First-principles data

[DFT-HSE06] Li2MgZrSe3S [Pm] (remark: doubtful: it includes the strain energy of another functional's geometry): formation energy referenced to the P2/m phases of Li2MgZrSe4 and Li2MgZrS4 = 10.94 meV atom⁻¹